P-4m2 GaAlAs2 doped with 1.4×10²¹ cm⁻³ Mg (12.5% of the Al sites), chemically ordered alloy, periodic neutral impurities, r2SCAN lattice of the undoped host, spin-orbit coupling neglected; LAK on r²SCAN geometries (remark: the same calculation in HSE06 missed its lab check); rise of the absorption edge (undoped host with as many holes in rigid bands) 0.330 eV; optical effective mass (undoped host with as many holes in rigid bands) 0.526 m_e; unscreened plasma energy (undoped host with as many holes in rigid bands) 1.89 eV
β-Ga2O3 (C2/m) with Re on 4.17% of the Ga sites (1.6×10²¹ cm⁻³), periodic array of neutral dopants, site beside 6 O, at the undoped r2SCAN lattice, site symmetry m, no spin-orbit coupling; TASK on r²SCAN geometries (remark: the same calculation in HSE06 missed its lab check; dopant states pin the Fermi level, so the carrier count is an estimate); rise of the absorption edge (undoped host with as many electrons in rigid bands) 0.162 eV; optical effective mass (undoped host with as many electrons in rigid bands) 0.316 m_e; unscreened plasma energy (undoped host with as many electrons in rigid bands) 0.456 eV
ZnO (P63mc) with P on 2.78% of the Zn sites (1.2×10²¹ cm⁻³), periodic array of neutral dopants, at the undoped r2SCAN lattice, site symmetry m, no spin-orbit coupling; TASK on r²SCAN geometries (remark: the same calculation in HSE06 missed its lab check; another form is close in energy, and other methods may prefer it); rise of the absorption edge (undoped host with as many electrons in rigid bands) 1.281 eV; optical effective mass (undoped host with as many electrons in rigid bands) 0.460 m_e; unscreened plasma energy (undoped host with as many electrons in rigid bands) 1.88 eV
Ga-doped wurtzite CdSe (P6₃mc) with Ga on 2.78% of the Cd sites (4.9×10²⁰ cm⁻³), ordered neutral dopants, r2SCAN+rVV10 lattice parameters of the pristine host, spin-orbit coupling neglected; r²SCAN (remark: the same calculation in HSE06 missed its lab check); rise of the absorption edge (undoped host with as many electrons in rigid bands) 1.240 eV; optical effective mass (undoped host with as many electrons in rigid bands) 0.333 m_e; unscreened plasma energy (undoped host with as many electrons in rigid bands) 1.42 eV
γ-InSe (R3m) with P on 6.25% of the Se sites (1.1×10²¹ cm⁻³), bulk layered crystal, periodic array of neutral dopants, site beside 3 In (in its layer's lower half, along z), at the undoped r2SCAN+rVV10 lattice, site symmetry 3m, no spin-orbit coupling; TASK on r²SCAN+rVV10 geometries (remark: the same calculation in HSE06 missed its lab check; another form is close in energy, and other methods may prefer it); rise of the absorption edge (undoped host with as many holes in rigid bands) 0.894 eV; optical effective mass (undoped host with as many holes in rigid bands) 0.694 m_e; unscreened plasma energy (undoped host with as many holes in rigid bands) 1.45 eV
bulk InAs (F-43m) in which 1.56% of the indium sites are occupied by calcium (impurity density 2.8×10²⁰ cm⁻³), ordered neutral dopants, r2SCAN+rVV10 lattice parameters of the pristine host, spin-orbit coupling neglected; TASK on r²SCAN geometries (remark: the same calculation in HSE06 missed its lab check); rise of the absorption edge 0.284 eV; optical effective mass of the holes 0.504 m_e; unscreened plasma energy 0.871 eV
zirconium-doped Zn2SnO4 (P4122) with Zr substituting on 3.12% of Zn sites (7.7×10²⁰ cm⁻³), dopants: neutral and periodic, site neighbors: 6 O, lattice: undoped r2SCAN, site symmetry: 2, SOC: off; TASK on r²SCAN geometries (remark: the same calculation in HSE06 missed its lab check; another form is close in energy, and other methods may prefer it); rise of the absorption edge (undoped host with as many electrons in rigid bands) 1.284 eV; optical effective mass (undoped host with as many electrons in rigid bands) 0.487 m_e; unscreened plasma energy (undoped host with as many electrons in rigid bands) 2.09 eV
MgZnO2 (Pmc21) with In on 12.5% of the Mg sites (2.6×10²¹ cm⁻³), ordered alloy, periodic array of neutral dopants, at the undoped r2SCAN lattice, no spin-orbit coupling; TASK on r²SCAN geometries (remark: the same calculation in HSE06 missed its lab check); rise of the absorption edge (undoped host with as many electrons in rigid bands) 1.508 eV; optical effective mass (undoped host with as many electrons in rigid bands) 0.599 m_e; unscreened plasma energy (undoped host with as many electrons in rigid bands) 2.47 eV
bulk CdTe (F-43m) in which 1.56% of the tellurium sites are occupied by chlorine (impurity density 2.3×10²⁰ cm⁻³), ordered neutral dopants, r2SCAN+rVV10 lattice parameters of the pristine host, spin-orbit coupling neglected; TASK on r²SCAN geometries (remark: the same calculation in HSE06 missed its lab check); rise of the absorption edge (undoped host with as many electrons in rigid bands) 0.731 eV; optical effective mass (undoped host with as many electrons in rigid bands) 0.298 m_e; unscreened plasma energy (undoped host with as many electrons in rigid bands) 1.02 eV
bulk InSb (F-43m) in which 1.56% of the antimony sites are occupied by silicon (impurity density 2.3×10²⁰ cm⁻³), ordered neutral dopants, r2SCAN+rVV10 lattice parameters of the pristine host, spin-orbit coupling neglected; r²SCAN (remark: the same calculation in HSE06 missed its lab check); rise of the absorption edge (undoped host with as many holes in rigid bands) 0.257 eV; optical effective mass (undoped host with as many holes in rigid bands) 0.364 m_e; unscreened plasma energy (undoped host with as many holes in rigid bands) 0.924 eV
bulk GaSb (F-43m) in which Zn substitutes for 6.25% of the Ga (N_Zn = 1.1×10²¹ cm⁻³), ordered neutral dopants, r2SCAN+rVV10 lattice parameters of the pristine host, spin-orbit coupling neglected; TASK on r²SCAN geometries (remark: the same calculation in HSE06 missed its lab check); rise of the absorption edge (undoped host with as many holes in rigid bands) 0.732 eV; optical effective mass (undoped host with as many holes in rigid bands) 0.334 m_e; unscreened plasma energy (undoped host with as many holes in rigid bands) 2.13 eV
bulk ZnSe (F-43m) in which 3.12% of the selenium sites are occupied by bromine (impurity density 6.9×10²⁰ cm⁻³), periodic charge-neutral doping, pristine r2SCAN lattice constants, SOC not included; LAK on r²SCAN geometries (remark: the same calculation in HSE06 missed its lab check; the sampled k-points may miss some valleys); rise of the absorption edge (undoped host with as many electrons in jellium) 1.192 eV; optical effective mass (undoped host with as many electrons in jellium) 0.400 m_e; unscreened plasma energy (undoped host with as many electrons in jellium) 1.54 eV
Zr-substituted GaN (P63mc, Ga-site dopant fraction 1.39%, dopant density 6.1×10²⁰ cm⁻³), periodic charge-neutral doping, pristine r2SCAN lattice constants, SOC not included; LAK on r²SCAN geometries (remark: the same calculation in HSE06 missed its lab check); rise of the absorption edge (undoped host with as many electrons in rigid bands) 1.049 eV; optical effective mass (undoped host with as many electrons in rigid bands) 0.373 m_e; unscreened plasma energy (undoped host with as many electrons in rigid bands) 1.50 eV
ZnTe (F-43m) with As on 3.12% of the Te sites (5.6×10²⁰ cm⁻³), periodic array of neutral dopants, at the undoped r2SCAN+rVV10 lattice, no spin-orbit coupling; LAK on r²SCAN geometries (remark: the same calculation in HSE06 missed its lab check); rise of the absorption edge 0.224 eV; optical effective mass of the holes 0.536 m_e; unscreened plasma energy 1.20 eV
rutile-phase GeO2 (space group P42/mnm) with 1.04% of the O atoms replaced by Cl (7.5×10²⁰ cm⁻³), periodic charge-neutral doping, pristine r2SCAN lattice constants, SOC not included; r²SCAN (remark: the same calculation in HSE06 missed its lab check); rise of the absorption edge (undoped host with as many electrons in rigid bands) 1.048 eV; optical effective mass (undoped host with as many electrons in rigid bands) 0.412 m_e; unscreened plasma energy (undoped host with as many electrons in rigid bands) 1.58 eV
bulk GaSb (F-43m) in which 3.12% of the gallium sites are occupied by mercury (impurity density 5.5×10²⁰ cm⁻³), ordered neutral dopants, r2SCAN+rVV10 lattice parameters of the pristine host, spin-orbit coupling neglected; TASK on r²SCAN geometries (remark: the same calculation in HSE06 missed its lab check); rise of the absorption edge 0.411 eV; optical effective mass of the holes 0.309 m_e; unscreened plasma energy 1.57 eV